First-principles data

| formula | space group | case | theory | E$_{vac}$ − E$_{VBM}$ [eV] | experiment |
|---|---|---|---|---|---|
| RbLaO$_{2}$ | R-3m, rhombohedral | (11-20)-oriented surface, 5.6 Å thick film | HSE06@PBE | 3.83 | - |
| B2 KI | - | (110)-oriented surface, 15.4 Å thick film | DFT (r2SCAN) | 5.27 | KI (Fm-3m): ionisation energy 7.3 eV (photoemission threshold) |
| InAlN2 | P3m1 | (11-20) surface, 5.0 Å film | HSE06@PBE | 5.94 | - |
| Ga$_{2}$SeS | P-3m1, trigonal | nanosheet, N = 2 layers | PBEsol+D3(BJ) | 5.73 | - |
| tetragonal scheelite BiVO$_{4}$ | - | (001)-oriented surface, 5.8 Å thick film | DFT (PBEsol) | 7.27 | - |
| SiO$_{2}$ | - | (0001)-oriented film, ca. 9 Å thick | revTPSS | 8.42 | - |
| HfTiO$_{4}$ | C2/m, monoclinic | (100)-oriented surface, 6.1 Å thick film | DFT (PBE) | 5.63 | - |
| Ga$_{2}$NP | P3m1, trigonal | (11-20)-oriented surface, 7.0 Å thick film | PBE+D3(BJ) | 5.28 | - |
| α-cristobalite GeO2 | P41212 | (001) surface, 7.3 Å film | HSE03 | 9.13 | - |
| SnGe3 | R3m | (11-20) surface, 4.2 Å film, hydrogen-capped | PBE+D3 | 4.99 | - |
| HfSiO$_{4}$ | P6$_{3}$mc, hexagonal | (10-10)-oriented surface, 5.1 Å thick film | DFT (PBEsol) | 7.65 | - |
| 2H-AgCoO2 | P63/mmc | (11-20) surface, 4.3 Å film | DFT (r2SCAN) | 4.82 | - |